HISS gives Mo3S2Se3Te (space group Cm, monoclinic) a calculated VBM–CBM gap of 1.4 eV.